Computed values

Compound	Symmetry	Case	Method	Remark	Result
zinc-blende Si0.5Ge0.5	-	migration of the sodium interstitial, an ordered alloy, path: the lowest for long-range travel, charge +1	HSE06	not checked against measurements	migration energy 1.09 eV; activation volume for migration (positive when the barrier increases with pressure) 3.9 Å3; dE_m/dε for in-plane biaxial strain, (001) plane (ε > 0 in tension) -27 meV/%; lowest (signed) strain coefficient of the migration energy among orientations, under uniaxial tension along [110] -47 meV/%; upper limit over orientations of the slope of hopping barrier versus tensile strain, uniaxial loading along [110] 21 meV/%
diamond cubic Si	Fd-3m	Ti migration by the interstitial mechanism, path: the lowest for long-range travel, charge 0	PBEsol	an unconfirmed saddle	migration energy 1.98 eV
m-zirconium(IV) oxide	-	zirconium-vacancy-assisted migration of zirconium-site tin, path: the lowest for long-range travel along one line, charge -4	HSE06	not checked against measurements	migration energy 2.40 eV
fluorite-type cobalt disilicide	-	cobalt-vacancy-assisted migration of cobalt-site tantalum, path: the lowest for long-range travel	RPBE	not checked against measurements	migration energy 2.40 eV; activation volume for migration (positive when the barrier increases with pressure) 5.9 Å3; rate of change of the diffusion barrier with equibiaxial tensile strain in the (001) plane, lowest value over orientations -212 meV/%; biaxial strain sensitivity of the activation energy for migration, (001) plane, tension positive, signed maximum over orientations 110 meV/%; lowest (signed) strain coefficient of the migration energy among orientations, under uniaxial tension along [100] -111 meV/%; upper limit over orientations of the slope of hopping barrier versus tensile strain, uniaxial loading along [100] 87 meV/%